1. SrBiAsO6 (space group P312): HSE06 hybrid DFT (remark: doubtful: it includes the strain energy of another functional's geometry) mixing enthalpy with respect to P-31m SrBi2O6 and P-31m SrAs2O6 29.52 meV atom⁻¹